| formula | symmetry | functional | result |
|---|---|---|---|
| Mn6Ni16As7(111) surface | #225 | r2SCAN | O adsorption energy (r2SCAN) -1.27 eV; C adsorption energy (r2SCAN) 1.35 eV; E_ads(C) − E_ads(O) (r2SCAN) 2.617 eV |
| Zr10MnBi5(101) surface | #97 | r2SCAN | O adsorption energy (r2SCAN) -3.222 eV; DFT-r2SCAN OOH adsorption energy 1.76 eV; r²SCAN adsorption energy difference ΔE_O − ΔE_OOH -4.98 eV |